Within LC-ωPBE-D3(BJ)/SMD//B3LYP-D4, the aqueous reaction SiF(OH)2(CH3) + S(O)2(OH)(OOH) → SiF(OH)2(OCH3) + H2SO4 (undissociated molecules at 1 mol/L in pure water, no explicit solvent) (remark: checked against only a few measurements) is found to have a reaction Gibbs energy ΔrG at 25 °C of -345.0 kJ mol⁻¹.
Within r2SCAN+rVV10//rev-vdW-DF2, an adlayer of Me-amd on Al/Cu-terminated η2-CuAl(001) (axes b < c < a) (1.23 nm² cell, Me-amd: N,N'-dimethylacetamidinate) (remark: not checked against measurements) is found to have a mean formation energy per adsorbate at 0.8 per nm², referenced to CH4(g), NH3(g) and H2(g) of 2.59 eV, a mean formation energy per adsorbate at 1.6 per nm², referenced to CH4(g), NH3(g) and H2(g) of 2.65 eV, a mean formation energy per adsorbate at 2.4 per nm², referenced to CH4(g), NH3(g) and H2(g) of 2.74 eV, a mean formation energy per adsorbate at 3.2 per nm², referenced to CH4(g), NH3(g) and H2(g) of 2.99 eV and a mean formation energy per adsorbate at 4.1 per nm², referenced to CH4(g), NH3(g) and H2(g) of 3.55 eV.
Interstitial B paired with interstitial H in Mo [#229] (supercell, N_sites = 108) was studied in RPBE on rescaled r2SCAN geometries (remark: not checked against measurements), where its binding energy of the lowest-energy configuration found (positive = attractive) equals 0.082 eV.
Within DD-RSH-CAM, Gd on Hf's site in HfO2 [P42/nmc] (remark: set by a bond between the host's own atoms, which hardly bind the guest; this method missed its lab check; 4f levels left out) is found to have a charge-state transition level (+/-) referenced to the VBM of 2.14 eV and a charge-state transition level (+/-) under the CBM of 5.21 eV.